Simulation summary

methanol vapor adsorbed on unpassivated Co(0001), molecular adsorbate, areal density 1.19 nm⁻² by rev-vdW-DF2 -> shortest O_ads–Co_surf bond distance 2.15 angstrom